When an O atom (of a hydroxyl; neighbours Ga at 1.88 Å (which has 5 O), Ga at 1.88 Å (4 O); H at 0.971 Å; 0.97 Å from the defect) at interstitial H (charge +1; as a hydroxyl; nearest metals Ga at 2.4 Å, Ga at 2.5 Å, Ga at 2.7 Å, Ga at 2.7 Å and In at 3.5 Å) in amorphous In-Ga oxide (In:Ga = 1:5) (1 eV broadening, energy scale calibrated to ZnO's measured peak) is calculated with LAK with a full core hole on r²SCAN geometries (remark: such values missed their lab check; a learned potential made the glass; includes a lasting rearrangement of the glass), the oxygen K-edge XAS onset (0.25 Mb cross-section threshold) is 534.87 eV, the intensity-weighted mean energy of the O K-edge absorption (528–548 eV) is 539.65 eV and the energy position E_max of the only O K-edge XAS maximum is 538.3 eV.
When an O atom (neighbours Ga at 1.88 Å (which has 5 O), Ga at 1.97 Å (5 O), In at 2.14 Å (6 O), In at 2.26 Å (6 O)) in amorphous InGaZnO_x (In/Ga/Zn molar ratio 2/3/1) (quenched sample no. 3, free of defects, convolved with a 1 eV broadening function, energies calibrated on the observed peak of ZnO) is calculated with r²SCAN with half a core hole (remark: such values missed their lab check; a learned potential made the glass), the oxygen K-edge XAS onset (0.25 Mb cross-section threshold) is 532.53 eV, the intensity-weighted mean energy of the O K-edge absorption (528–548 eV) is 539.48 eV, the 1st peak energy in O K-XANES (of 4 peaks) is 534.9 eV, the energy of the 2nd of 4 peaks in the O K-edge XANES is 537.9 eV, the O K-edge XAS peak energy E_peak (3rd of 4) is 541.9 eV and the O K-edge XAS peak position (4th of 4 peaks) is 547.4 eV.